Computed values

We ran HSE06 on orthorhombic Ga2Al2InSb5 (Imm2, orthorhombic) (remark: doubtful: it includes the strain energy of another functional's geometry) and found that its excess enthalpy over a mechanical mixture of Imm2 InAl4Sb5 and Imm2 InGa4Sb5 is 2.571 meV per atom.

When monoclinic GaAl3InSb5 (Cm, monoclinic) is calculated with r2SCANh (remark: doubtful: it includes the strain energy of another functional's geometry), the excess enthalpy over a mechanical mixture of Imm2 InAl4Sb5 and Imm2 InGa4Sb5 is 0.909 meV per atom.

We ran HSE06 on monoclinic Ga3AlInSb5 (Cm, monoclinic) (remark: doubtful: it includes the strain energy of another functional's geometry) and found that its excess enthalpy over a mechanical mixture of Imm2 InAl4Sb5 and Imm2 InGa4Sb5 is 1.943 meV per atom.